Ti4Co7Sn6 [R-3m]
functional: DFT-r2SCAN
calculated E_gap: 0.00 eV

HfTi2C [R-3m]
functional: DFT-r2SCAN
ΔEf: -0.49 eV per atom

TaZnAl2 [I4/mmm]
functional: DFT-r2SCAN
volume per atom: 15.6 Å^3/atom

TiTaPt2 [Cmmm]
functional: DFT-r2SCAN
C11: 421 GPa
C12: 163 GPa
C13: 88.2 GPa
C22: 424 GPa
C23: 165 GPa
C33: 460 GPa

Na(O2)4 [R-3m]
functional: DFT-r2SCAN
ΔEf: -0.28 eV per atom

Ca2SeCl2 [R-3m]
functional: r2SCAN+rVV10
ab-plane hole mass: 1.0 m_0

FeCm4OS6 [P63mc]
functional: DFT-r2SCAN
ab-plane hole mass: 34 m_0
effective mass of holes in the c direction: 5.6 m_0

Sb3AsTe6 [P21/m]
functional: r2SCAN+rVV10 shifted to the HSE06 gap
calculated absorption onset relative to the band gap: 0.19 eV
direct absorption onset at α = 10 μm⁻¹: 1.06 eV
α at 589 nm (direct transitions only): 63 per μm
theoretical maximum power conversion efficiency of a 0.5 μm thick solar cell from direct absorption: 7.3 %

Sr2AcPaP4 [P2/m]
functional: r2SCAN+rVV10
me* (2° from [101]): 0.31 m_0
electron effective mass along the b axis: 0.38 m_0
me* (2° from [10−1]): 1.6 m_0

BeCdSi2P4 [I-4]
functional: DFT-r2SCAN
C11: 142 GPa
C12: 60.2 GPa
C13: 65.4 GPa
C33: 144 GPa
C44: 70.7 GPa
C66: 68.7 GPa

Zr7N8 [P-1]
functional: DFT-r2SCAN
mean Zr Bader volume: 11.2 Å3
mean N Bader volume: 13.9 Å3

La5Ni2Pd5 [C2/m]
functional: DFT-r2SCAN
hyperbolic bandwidth: 0.00 eV
mean ε2 over 800–2500 nm (interband only, no Drude term): 32

Y2Pt4AlSn3 [P-4m2]
functional: DFT-r2SCAN
calculated band gap including spin-orbit coupling: 0.00 eV

double perovskite Sr2CaUO6
functional: DFT-r2SCAN
n-type DOS effective mass: 34 m_0
effective density of states for electrons at room temperature: 5e+21 cm⁻³
energy separation between the two lowest conduction bands: 0.00 eV
mh*: 3.2 m_0
m*_DOS,h: 4.4 m_0
effective density of states at the valence band edge at room temperature: 2.3e+20 cm⁻³

VW5Mo4 [P4/mmm]
functional: DFT-r2SCAN
bulk modulus B: 290 GPa

Fe2NiGaN [P4/mmm]
functional: DFT-r2SCAN
principal component of the electric field gradient at the gallium site: -2.67 ×10²¹ V/m²
EFG asymmetry parameter η at the Ga site: 0.00
magnitude of e²qQ/h at the Ga site: 11.0 MHz
highest nuclear quadrupole resonance frequency of gallium: 5.51 MHz
principal component of the electric field gradient at the nitrogen site: 0.99 ×10²¹ V/m²
EFG asymmetry parameter η at the N site: 0.00

Sr2La4P3O2 [I4/mmm]
functional: r2SCAN+rVV10
mean net atomic charge of Sr from Bader analysis: 1.46 e
mean net atomic charge of La from Bader analysis: 1.48 e
mean net atomic charge of P from Bader analysis: -1.99 e
mean net atomic charge of O from Bader analysis: -1.44 e

MgAu3In [Cm]
functional: DFT-r2SCAN
mean net atomic charge of Mg from Bader analysis: 1.63 e
mean net atomic charge of Au from Bader analysis: -0.75 e
mean net atomic charge of In from Bader analysis: 0.61 e

Mg4RhCu [I422]
functional: DFT-r2SCAN
mean Mg Bader volume: 8.3 Å3
mean Rh Bader volume: 45.1 Å3
mean Cu Bader volume: 29.1 Å3

NaAlSiO4 [P213]
functional: DFT-r2SCAN
magnitude of e²qQ/h at the Al site: 1.70 MHz
highest nuclear quadrupole resonance frequency of aluminum: 0.511 MHz
principal component of the electric field gradient at the silicon site: -0.78 ×10²¹ V/m²
EFG asymmetry parameter η at the Si site: 0.00

PuCu2 [Imma]
functional: DFT-r2SCAN
nearest-neighbour Cu–Cu distance: 2.51 Å
shortest Pu–Cu bond length: 2.93 Å

K2Bi2Al2O7 [P-3m1]
functional: DFT-r2SCAN
volume per atom: 17.7 Å^3/atom

BaScBi2 [C2/m]
functional: r2SCAN+rVV10
real permittivity ε′ at 633 nm: 8.4
ε2 at 633 nm: 11

Li2Mg3Cl8 [C2/m]
functional: DFT-r2SCAN
electron effective mass along the b axis: 0.39 m_0
effective electron mass at 5° to the ab-plane normal: 0.40 m_0
electron effective mass along a direction 5° from [100]: 0.46 m_0

BiMg2InO6 [R3]
functional: r2SCAN shifted to the HSE06 gap
refractive index at 589 nm (E ⊥ c): 2.21
RI at 589 nm (along c): 2.15

Y4GeN3 [P63/mmc]
functional: DFT-r2SCAN
Drude plasma frequency: 3.18 eV
r.m.s. Fermi speed: 6.87 ×10⁵ m/s
product of resistivity and mean free path: 34.6 ×10⁻¹⁶ Ω m²
minimum plasma frequency: 1.30 eV
largest principal plasma frequency: 3.79 eV
ρ0λ along the best axis: 24.9 ×10⁻¹⁶ Ω m²

ScTiIrGa [P4mm]
functional: DFT-r2SCAN
ε2^inter(0.5 eV): 48
ε2^inter(0.75 eV): 39
ε2^inter(1 eV): 30
ε2^inter(1.25 eV): 33
ε2^inter(1.5 eV): 29
ε2^inter(2 eV): 22

Ba3In2GeSi [Imm2]
functional: DFT-r2SCAN
volume per atom: 34.4 Å^3/atom

BaV13O18 [P1]
functional: DFT-HSE06
calculated Eg^dir: 1.56 eV

Y3Mg3IrCuGa [P-6]
functional: DFT-r2SCAN
4s-projected electron count per Ga site in the occupied bands: 1.4
barycentre of the filled part of the Ga 4s band referenced to the Fermi energy: -6.21 eV
4p-projected electron count per Ga site in the occupied bands: 2.9
barycentre of the filled part of the Ga 4p band referenced to the Fermi energy: -1.67 eV

ordered CaTe0.5Se0.5 [P4/mmm]
functional: r2SCAN+rVV10
ΔEf: -2.08 eV per atom

Cs4KPu3Cl12 [Im-3m]
functional: r2SCAN+U
net magnetic moment μ: 0.85 μ_B/atom